Task: estimate the PET-OMat-S+D3(BJ) (machine-learned potential) result for ordered InP0.5Sb0.5 in Pmn21.
Answer: compression modulus 50 GPa

Q: What does LDA give for As substituting for P in LiPF6 in R-3 (1 in 4)?
A: The calculated largest energy gap near the Fermi level is 5.839 eV and the calculated gap between the highest occupied and lowest unoccupied levels is 5.839 eV.

Task: estimate the PBEsol result for SrHg(110) in Pm-3m (8.5 Å film) (remark: doubtful: it includes the strain energy of another functional's geometry).
Answer: surface energy 0.6 J m⁻²

Q: What does LDA give for CdIrO3 in Cmcm (remark: doubtful: it includes the strain energy of another functional's geometry)?
A: The formation enthalpy is -1.0 eV/atom.

Task: estimate the HSE06 result for cubic potassium manganese fluoride (remark: not the ground state).
Answer: calculated largest energy gap near the Fermi level 3.894 eV, calculated gap between the highest occupied and lowest unoccupied levels 3.894 eV and largest local spin magnetic moment μ_spin 4.659 μ_B
When it is measured, the ordered moment is 5.1 μB (perovskite, for Mn, neutron diffraction).

Task: estimate the PBE result for neutral W on the Ti site (next to 3 Ti, 12 W and 1 Zr) in HfZrTi2W8 in P3m1 (36-atom cell).
Answer: average outward breathing displacement of the defect's nearest neighbours -0.005 Å and maximum host-atom displacement 0.011 Å

Task: estimate the PBEsol result for Sc on the Ti site (site 1 of 2) in Ti3VO8 in Cmmm (1 in 6) (remark: doubtful).
Answer: density of states within about 0.4 eV of the Fermi energy 0.205 states/eV per atom and spin polarization P close to the Fermi level 68.59 %

Q: What does PBEsol give for a neutral Ga vacancy (next to 4 Sb) in In2Ga2AsSb3 in P1 (32-atom cell) (remark: doubtful)?
A: The net spin magnetic moment per cell is 0.266 μ_B and the largest local spin magnetic moment μ_spin is 0.033 μ_B.